DFT results

An O atom (bonded to 2 In and 2 Zn at 2.00 to 2.45 Å) in indium zinc oxide (amorphous, 1 In per 1 Zn) (pristine, quenched model 7) was studied in HSE06 on r2SCAN geometries (remark: such values missed their lab check; a learned potential made the glass), where its ¹⁷O quadrupole coupling C_Q (eQV_zz/h) equals 5.48 MHz. an O vacancy whose neighbors include 2 N in place of 2 O, near the interface of a-HfO₂ on a-Al₂O₃ (0.1 Å deep in a-Al₂O₃, measured from interface 1) was studied in HISS (remark: one site in one model; shallow levels aren't counted; the defect moves or rebonds away from this site; includes a wider rearrangement of the stack; a more oxidized form may be more stable), where its q(EF = E_VBM), a-HfO₂ equals 6 e and its charge state of lowest formation energy at the conduction band minimum of amorphous HfO₂ equals -2 e. Within r2SCAN+rVV10, GaMe3 adsorbed on fluorinated MgO(111), with 13.1 bridging F per nm² (not dissociated, surface concentration 1.09E14 cm-2) is found to have a slab deformation energy of 0.01 eV, an adsorbate deformation energy of 0.02 eV, an interaction energy of the deformed adsorbate and surface of -0.45 eV and a nonlocal correlation contribution to the adsorption energy (dispersion) of -0.28 eV. K on Nb's site in NbN [P-6m2] was studied in DFT (r2SCAN) (remark: not checked against measurements; a structure wasn't relaxed in its final electronic state), where its defect formation energy of dissolved K, chemical potentials fixed by bulk K and bulk Nb equals 6.69 eV. C on N's site next to Si on N's site in β-Si3N4 [P63/m] (charge +1, spin 1/2, on the N site with 3 Si at a mean 1.73 Å and the N site with 3 Si at a mean 1.73 Å, about C1 symmetry, nucleus: Si with 3 N at 1.69 to 1.70 Å and 1 Si at 2.32 Å, 2.32 Å from the atom with the most spin) was studied in DD-PBE0 on HSE06 geometries (remark: this charge is never the stable one; the isotropic part lacks core polarization), where its isotropic hyperfine constant a(²⁹Si) equals -97.7 MHz and its axial spin-dipolar term b of the ²⁹Si A-tensor (A∥ = a_iso + 2b) equals -22.8 MHz. Within HISS, a Te_O center in bixbyite indium(III) oxide [Ia-3] (N↑ − N↓ equivalent to 1 μB at q = +3 and 0 μB at q = +2, higher-lying local minimum at q = +2) (remark: it has rearranged away from the named sites; one charge is never the lowest (negative U); such values missed their lab check) is found to have a vertical emission energy for radiative electron capture at charge state +3 of 0.22 eV and an E_abs for electron photoemission to the conduction band from q = +2 (vertical) of 2.65 eV. Within r2SCAN+rVV10, a free-standing (112) film of 8 cation layers cut from tetragonal (P42/nmc) Hf0.5Zr0.5O2 (indexed on a 3.6 × 3.6 × 5.2 Å cell, Hf and Zr in alternate planes, with 1 × (O replaced by 2 Cl) on each face per 37 Å² cell) (remark: not checked against measurements; it may have no barrier to the lower form; only metastable) is found to have a tensile surface stress along the 5.06 Å in-plane lattice vector (compression negative) of -1.96 N/m, a surface stress component perpendicular to the 5.06 Å axis (positive in tension) of 2.07 N/m and an unsigned shear surface stress along the cell's 5.06 Å side of 0.95 N/m. The reaction PCl3(g) → PCl2* + Cl* (dissociative adsorption; PCl2 goes to the Si adatom and Cl to the Si rest atom) at an adatom and the nearest rest atom (bare Si and bare Si) on clean adatom-covered Si(111)-(2×2) surface (periodic surface cell, 1.54 nm²) was studied in RPBE//r2SCAN+rVV10 (remark: not checked against measurements), where its reactant adsorption energy (negative if bound) equals 0.18 eV and its reaction energy from separated reactants to product equals -1.94 eV. An O atom (neighbours Ga at 1.80 Å (which has 4 O), Ga at 1.88 Å (5 O), Ga at 1.96 Å (6 O)) in a-In–Ga–Zn–O with cation ratio In:Ga:Zn = 3:2:1 (pristine, quenched model 2, 1 eV broadening, energies calibrated against the measured ZnO peak) was studied in r2SCAN with a full core hole (remark: such values missed their lab check; a learned potential made the glass), where its X-ray absorption onset E_onset at the O K edge (0.25 Mb criterion) equals 532.85 eV, its E_centroid (O K-edge XAS, 528–548 eV) equals 538.95 eV, its E_peak (O K-edge XAS, peak 1 of 3) equals 535.9 eV, its energy of the 2nd of 3 maxima in the oxygen K-edge X-ray absorption spectrum equals 537.9 eV and its O K-edge absorption peak energy (3rd of 3 peaks) equals 541.4 eV. A Zn atom (bonded to 4 O; 3.47 Å from the defect) at an O vacancy holding two H (charge 0; as two H on metals; the missing O was bonded to 1 Ga and 3 Zn; nearest metals Ga at 1.8 Å, Zn at 2.0 Å, Zn at 2.7 Å, Zn at 2.8 Å and Zn at 3.1 Å) in gallium zinc oxide (amorphous, 1 Ga per 5 Zn) was studied in DFT (r2SCAN) (remark: such values missed their lab check; a learned potential made the glass), where its C_Q(⁶⁷Zn) equals 17.8 MHz and its EFG tensor asymmetry equals 0.63. An O atom (bonded to 2 In and 2 Ga; 3.04 Å from the defect) at interstitial H (charge -1; as a hydroxyl; nearest metals Ga at 2.4 Å, In at 2.5 Å, In at 2.6 Å, In at 2.6 Å and In at 2.9 Å) in indium gallium oxide (amorphous, 2 In per 1 Ga) was studied in DFT (r2SCAN) (remark: not checked against measurements; a learned potential made the glass; it may ionize in a larger cell; metals trap two of the electrons, and in HSE06 such forms are almost never as stable as charge +1; without the cell's charged background, about 0.2 eV higher per unit of positive charge; with the core hole its sign may differ), where its O 1s binding energy shift without final-state effects, relative to the O average in the defect-free film equals 0.24 eV and its defect-induced initial-state shift in the O 1s binding energy of the same atom equals -0.01 eV. Within DFT-PBEsol, interstitial H next to a vacancy of Sc in Al3Sc [Pm-3m] (in a hole beside the vacant site) (remark: not checked against measurements) is found to have a formation energy relative to the most stable H site in the extreme Al-rich limit, where a native defect has zero formation energy of 0.00 eV, a formation energy relative to the most stable H site in the extreme Sc-rich limit, where a native defect has zero formation energy of 2.38 eV and an E_f − E_f,min for H sites at mid-range chemical potentials of 1.11 eV.